reaction Pt(CH3)3(Cp)* → Pt(cyclo[CCHCHCHCH])(CH3)3* + H* on Si-terminated PtSi(011) (axes b < a < c) precovered with 5.7 I per nm², slab area 1.58 × 10⁻¹⁴ cm² per cell | RPBE//rev-vdW-DF2 (remark: the layer rearranges into a higher form than its reference, and a lower one may exist) | TS energy vs. gas-phase reactant: 3.66 eV
the reaction HCOOH* → CHOH* + O* on Ru(10-15) precovered with 0.6 cymene per nm², 1.69 nm² cell, cymene: p-cymene | optB88-vdW//rev-vdW-DF2 (remark: the same calculation in rev-vdW-DF2 missed its lab check on clean surfaces' barriers; the barrier may be far too high, as the path may not begin at the reactant's lowest pose; the search may have missed a lower arrangement of the layer; any barrier to entering the layer is left out) | TS energy vs. gas-phase reactant: -0.50 eV
reaction TiF4* → TiF3* + F* on Al-terminated γ-TiAl(110) precovered with 6.6 C2H5 per nm², slab area 1.37 × 10⁻¹⁴ cm² per cell | rev-vdW-DF2 (remark: this method missed its lab check on clean surfaces' barriers; the surface itself rearranges; the layer rearranges into a higher form than its reference, and a lower one may exist; may include a further rebuilding of the surface; any barrier to entering the layer is left out) | TS energy vs. gas-phase reactant: 0.06 eV
cleavage of SiH2I2* into SiHI2* + H* on a CoSi2(111) slab terminated by Si and pre-covered by 1.8 PF3 per nm², slab area 1.12 × 10⁻¹⁴ cm² per cell | rev-vdW-DF2 (remark: this method missed its lab check on clean surfaces' barriers; any barrier to entering the layer is left out) | TS energy vs. gas-phase reactant: -0.14 eV
the reaction Co(iPr-dad)2* → Co(CH3CH(CH3)NCHCNCH(CH3)CH3)(iPr-dad)* + H* on Co/Si-terminated CoSi(100) precovered with 2.6 CH3 per nm², 1.56 nm² cell, iPr-dad: 1,4-diisopropyl-1,4-diazabutadiene | r²SCAN+rVV10//rev-vdW-DF2 (remark: the same calculation in rev-vdW-DF2 missed its lab check on clean surfaces' barriers; the energy of spin polarization is rev-vdW-DF2's; any barrier to entering the layer is left out; the slab's lower magnetic state isn't used) | TS energy vs. gas-phase reactant: -0.74 eV
BHF2* → BHF* + F* on Ir(100) | rev-vdW-DF2 (remark: this method missed its lab check; the path may rise further; only an estimate, as no saddle converged; a reactant or product has no intact minimum; further bonds break past the saddle) | TS energy vs. gas-phase reactant: -0.17 eV
the reaction MoOCl4* → MoCl4* + O* on Si-terminated Mo3Si(110) precovered with 8.9 Si per nm², 1.35 nm² cell | optB88-vdW//rev-vdW-DF2 (remark: the same calculation in rev-vdW-DF2 missed its lab check on clean surfaces' barriers; the surface itself rearranges; only an estimate, as no saddle converged) | TS energy vs. gas-phase reactant: -0.89 eV
the reaction H2* → 2 H* on Si-terminated tetragonal WSi2(112) precovered with 9.6 Cl per nm², 1.24 nm² cell | optB88-vdW//rev-vdW-DF2 (remark: the same calculation in rev-vdW-DF2 missed its lab check on clean surfaces' barriers; the barrier may be far too high, as the path may not begin at the reactant's lowest pose; the saddle has no imaginary mode on a rigid slab; the surface itself rearranges; counts from the reactant's rearranged layer; the search may have missed a lower arrangement of the layer; may include a further rebuilding of the surface; DFT didn't follow the whole path) | TS energy vs. gas-phase reactant: 0.64 eV
the reaction Al(CH3)3* → Al(CH3)2* + CH3* on Mo(321) precovered with 7.2 Cl per nm², 1.11 nm² cell | rev-vdW-DF2 (remark: this method missed its lab check on clean surfaces' barriers; the layer rearranges into a higher form than its reference, and a lower one may exist) | TS energy vs. gas-phase reactant: -0.53 eV
surface reaction Ti(CH3)Cl3(ad) → Ti(CH3)Cl2(ad) + Cl(ad) on the Si termination of C54-TiSi2(111) in the presence of 17.6 preadsorbed Ti atoms per nm², slab area 1.36 × 10⁻¹⁴ cm² per cell | optB88-vdW//rev-vdW-DF2 (remark: the same calculation in rev-vdW-DF2 missed its lab check on clean surfaces' barriers; the program warned about an electronic state) | TS energy vs. gas-phase reactant: -5.33 eV
Si3H8* → SiH3SiH2SiH2* + H* on Br-precovered, Si-terminated tetragonal MoSi2(112) (6.5 Br/nm²), slab area 1.24 × 10⁻¹⁴ cm² per cell | RPBE//rev-vdW-DF2 (remark: the layer has a lower arrangement that the search missed; the surface itself rearranges; the layer rearranges into a higher form than its reference, and a lower one may exist) | TS energy vs. gas-phase reactant: 2.11 eV
reaction CO* → C* + O* on Si-terminated NbSi2(10-12) precovered with 11.7 O per nm², slab area 1.53 × 10⁻¹⁴ cm² per cell | r²SCAN+rVV10//rev-vdW-DF2 (remark: the same calculation in rev-vdW-DF2 missed its lab check on clean surfaces' barriers; the layer has a lower arrangement that the search missed; the surface itself rearranges; may include a further rebuilding of the surface; any barrier to entering the layer is left out) | TS energy vs. gas-phase reactant: -1.32 eV
the reaction SiBrI3* → SiI3* + Br* on Si-terminated ZrSi2(021) (axes c < a < b) | r²SCAN+rVV10//rev-vdW-DF2 (remark: the same calculation in rev-vdW-DF2 missed its lab check; the surface itself rearranges; only an estimate, as no saddle converged) | TS energy vs. gas-phase reactant: -0.56 eV
the reaction SiH3N(C(CH3)(NCH3))(CH3)* → Me-amd* + SiH3* on Ni(111), Me-amd: N,N'-dimethylacetamidinate | RPBE//rev-vdW-DF2 (remark: it probably has a faster way to split; only an estimate, as no saddle converged; a reactant or product has no intact minimum) | TS energy vs. gas-phase reactant: 0.58 eV
the reaction RhCp(CO)2* → RhCp(CO)* + CO* on Rh(211) precovered with 1.7 (Cp) per nm², 1.78 nm² cell | rev-vdW-DF2 (remark: this method missed its lab check on clean surfaces' barriers; the layer rearranges into a higher form than its reference, and a lower one may exist; the search may have missed a lower arrangement of the layer) | TS energy vs. gas-phase reactant: -3.95 eV | difference in gas-referenced transition-state energy between the covered and clean surfaces (covered − clean): 0.67 eV
cleavage of adsorbed SiH2I2 to adsorbed SiHI2 plus adsorbed H on Ni-terminated δ-Ni2Si(100) (b < a < c) precovered to 22.9 Ni per nm², slab area 1.05 × 10⁻¹⁴ cm² per cell | rev-vdW-DF2 (remark: this method missed its lab check on clean surfaces' barriers; the saddle is mainly another motion than the bond's breaking; further bonds break past the saddle) | TS energy vs. gas-phase reactant: -1.55 eV
cleavage of the Al–EtCp bond in adsorbed Al(CH3CH(CH2)CH3)2(EtCp) to give Al(CH3CH(CH2)CH3)2* + EtCp* on Ni2Al3(10-11), Al-terminated | rev-vdW-DF2 (remark: this method missed its lab check) | TS energy vs. gas-phase reactant: -2.01 eV
reaction Cu(P(CH3)3)(Cp)* → Cu(Cp)* + P(CH3)3* on Al-terminated θ-CuAl2(001) precovered with 6.0 C2H5 per nm², slab area 1.83 × 10⁻¹⁴ cm² per cell | optB88-vdW//rev-vdW-DF2 (remark: the same calculation in rev-vdW-DF2 missed its lab check on clean surfaces' barriers; the surface itself rearranges; the layer rearranges into a higher form than its reference, and a lower one may exist; the search may have missed a lower arrangement of the layer; getting through the layer probably has a higher barrier) | TS energy vs. gas-phase reactant: 0.97 eV
SiHCl3* → SiCl3* + H* on Si-terminated TaSi2(10-12) with 11.8 Si/nm² preadsorbed, slab area 1.53 × 10⁻¹⁴ cm² per cell | RPBE//rev-vdW-DF2 | TS energy vs. gas-phase reactant: 0.86 eV
reaction Al(C2H5)2(Cp)* → Al(C2H5)(Cp)* + C2H5* on Al-terminated NiAl(100) | r²SCAN+rVV10//rev-vdW-DF2 (remark: the same calculation in rev-vdW-DF2 missed its lab check) | TS energy vs. gas-phase reactant: -2.60 eV
the reaction HI* → H* + I* on Ni/Si-terminated NiSi(111) precovered with 6.0 I per nm², 1.16 nm² cell | RPBE//rev-vdW-DF2 | TS energy vs. gas-phase reactant: 1.30 eV
the reaction Al(CH3)2Cl* → Al(CH3)Cl* + CH3* on Al-terminated Al3Ta(110) precovered with 15.1 F per nm², 1.4 nm² cell | r²SCAN+rVV10//rev-vdW-DF2 (remark: the same calculation in rev-vdW-DF2 missed its lab check on clean surfaces' barriers; the layer has a lower arrangement that the search missed; the saddle has no imaginary mode on a rigid slab; the surface itself rearranges; counts from the reactant's rearranged layer; the search may have missed a lower arrangement of the layer; may include a further rebuilding of the surface; any barrier to entering the layer is left out) | TS energy vs. gas-phase reactant: -0.13 eV
Al(C2H5)3* → Al(C2H5)2* + C2H5* over CoAl(110) terminated by Al and Co, C2H5 precoverage 4.4 nm⁻², slab area 0.91 × 10⁻¹⁴ cm² per cell | rev-vdW-DF2 (remark: this method missed its lab check on clean surfaces' barriers; the layer rearranges into a higher form than its reference, and a lower one may exist; getting through the layer probably has a higher barrier) | TS energy vs. gas-phase reactant: -0.12 eV
reaction AlH2(hfac)* → AlH(hfac)* + H* on Cu(111), hfac: hexafluoroacetylacetonate | optB88-vdW//rev-vdW-DF2 (remark: the same calculation in rev-vdW-DF2 missed its lab check; the saddle is mainly another motion than the bond's breaking) | TS energy vs. gas-phase reactant: -1.35 eV